Computed values

* bilayer with HfSeS on top of HfS2: HSE06 with r2SCAN's spin-orbit shift theoretical bandgap of HfS2 2.007 eV, theoretical bandgap of HfSeS 1.411 eV
* bilayer with HfSSe on top of PtTeSe: HSE06 with r2SCAN's spin-orbit shift theoretical bandgap of PtTeSe 1.131 eV, theoretical bandgap of HfSSe 1.411 eV